HSE06 predicts that a defect pair of substitutional F on the O site and an O vacancy defect (F_O–v_O) in monoclinic hafnium oxide (charge 0, spin 1/2, on the O site with 4 Hf at a mean 2.20 Å and the O site with 3 Hf at a mean 2.08 Å, about C1 symmetry, nucleus: Hf with 6 O at 2.04 to 2.25 Å, 3.29 Å from the atom with the most spin) (remark: hardly checked against measurements for such a metal; the orbital term is left out, and may be large; the isotropic part lacks core polarization) has an isotropic ¹⁷⁷Hf hyperfine coupling a of 44.3 MHz and an axial ¹⁷⁷Hf hyperfine coupling b (A∥ = a + 2b) of 4.81 MHz.